Formula & Space group & Case & Theory & Remark & Result \\
\hline
Pt3O8 & R-3, no. 148 & +1% biaxial strain in the (0001) plane & TM & - & density of states within about 0.4 eV of the Fermi energy 0.650 states/eV per atom; ΔE vs. the undeformed cell 1.547 meV per atom; average in-plane stress (σxx + σyy)/2 (tensile > 0) 2.701 GPa \\
tin monocarbide & P63mc, no. 186 & - & LDA & - & calculated bandgap energy 0.98 eV \\
TiMn4Mo & F-43m, no. 216 & - & LDA & doubtful: the average over energy may be far from the value at the Fermi level itself, and can even change the other way & density of states within about 0.2 eV of the Fermi energy 1.632 states/eV per atom \\
Fe5Si & P-3m1, no. 164 & -0.5% biaxial strain in the (0001) plane & PBEsol & - & magnetization M 1.56 Bohr magnetons per atom \\
Mg2Cd2ZnO5 & Cm & - & B1WC & - & calculated minimum direct band gap 2.174 eV \\
Sr2AgAuBi2 & P-4m2, no. 115 & +1% uniaxial strain along [100] & HSE06 & - & ΔE vs. the undeformed cell 0.432 meV per atom; uniaxial stress σ (positive in tension) 0.449 GPa \\
Ca2CeIn9 & I4/mmm, no. 139 & - & SevenNet-l3i5 (machine-learned potential) & - & ΔEf -0.38 eV/atom \\
Al6GaP4As3 & R3m & +0.8% biaxial strain in the (0001) plane & PET-MAD-S 1.6 (machine-learned potential) & - & volume 21.8 Å3/atom \\
Sn9Si2C & P3m1, no. 156 & -2.4% uniaxial strain along [1-100] & PBEsol & - & density of states within about 0.4 eV of the Fermi energy 0.238 states/eV per atom; ΔE vs. the undeformed cell 2.732 meV per atom; uniaxial stress σ (positive in tension) -1.368 GPa \\
Zr2PtNiSi4 & Pm, no. 6 & +3% biaxial strain in the (100) plane & r²SCAN & - & volume 16.4 Å3/atom \\
Sn2ZrSe5Te & P3m1, no. 156 & - & r2SCAN+rVV10 & - & volume 27.2 Å3/atom \\
MnFe4PdNi2 & Pmmm, no. 47 & - & PBEsol & - & a 3.694 Å; cell parameter along the b axis 5.047 Å; lattice constant c 5.064 Å; ρ_calc 8.831 g/cc; mean nearest-neighbour (NN) spacing 2.466 Å \\
HfFe2In & P4/mmm & - & PBEsol & - & lowest optical phonon frequency at Γ (imaginary shown as negative) 116.0 cm⁻¹ \\
Si2Te3 & P-31m & +0.75% shear strain between [1-100] and [11-20] & HSE06 & - & density of states within about 0.2 eV of the Fermi energy 0.315 states/eV per atom \\
Cs2SnPbSe6 & P1, no. 1 & -1% biaxial strain in the (001) plane & PBEsol & - & CBM effective mass 0.51 m_0 \\
C8H4N2O2 & P21/c, no. 14 & - & r2SCAN+D3(BJ) & - & CBM effective mass 2.90 m_0 \\
PbZn7O8 & P3m1, no. 156 & +4.5% biaxial strain in the (0001) plane, other dimensions held & HSE06 & - & calculated minimum direct band gap 3.116 eV \\
Ti2V3Rh & R-3m, no. 166 & - & SevenNet-0 (machine-learned potential) & - & G_VRH 32.20 GPa; E_Hill 90.51 GPa; stiffness matrix element C11 190.2 GPa; stiffness matrix element C12 130.1 GPa; stiffness matrix element C13 137.7 GPa; stiffness matrix element C33 267.2 GPa \\
Al4Se4TeS & Pmm2, no. 25 & -3% biaxial strain in the (100) plane & r²SCAN & - & longest Al–neighbour distance in the first coordination sphere 2.556 Å; out-of-plane strain normal to (100) 1.130 % \\
Ga6Al2Se5S3 & P3m1, no. 156 & +1.5% biaxial strain in the (0001) plane & rev-vdW-DF2 & - & CBM effective mass 0.14 m_0 \\
ordered InP0.6As0.4 & C2, no. 5 & - & GFN1-xTB (tight binding) & without LO-TO splitting & highest Γ-point phonon frequency 342 cm⁻¹ \\
FeMnPtPd2Ni3 & Pm, no. 6 & at 4.5 GPa & r²SCAN & - & density of states within about 0.2 eV of the Fermi energy 0.719 states/eV per atom; spin polarisation near the Fermi level -58.96 %; maximum spin magnetic moment on a single atom 3.738 μB \\
Hf3Au5 & P4/mmm, no. 123 & - & MS2 & - & density of states within about 0.2 eV of the Fermi energy 0.521 states/eV per atom \\
Al5N3O3 & Pmm2, no. 25 & - & PBEsol & - & volume 11.4 Å3/atom \\